Crystal, Symmetry, System, Method, Remark, Result
ZrVNbN3 (zirconium vanadium niobium nitride), "P3m1, no. 156", -, PBEsol, without LO-TO splitting, highest Γ-point phonon frequency 572 cm-1
YScGe2O7, C2, "-2.4% biaxial strain in the (001) plane, other dimensions held", MACE-MPA-0 (machine-learned potential), -, lowest optical phonon frequency at Γ (imaginary shown as negative) 55.07 cm-1